Simulation summary

orthorhombic CsIClF3 in Immm by r2SCAN+rVV10 -> mass density 4.07 g/cm3, cohesive energy of the solid 2.86 eV/atom
orthorhombic CaNiAl2H2 in Pmmn, no spin by r2SCAN meta-GGA -> mass density 3.22 g/cm3, cohesive energy of the solid 3.53 eV/atom, total density of states (TDOS) at EF 0.21 per eV per atom
LiMn2F6 in Cmmm by r2SCAN+U -> mass density 3.68 g/cm3, energy relative to the most stable decomposition products 20 meV atom⁻¹, total density of states (TDOS) at EF 0.13 per eV per atom
hexagonal KSrSb in P63/mmc by optB86b-vdW -> mass density 4.01 g/cm3, energy relative to the most stable decomposition products -53 meV atom⁻¹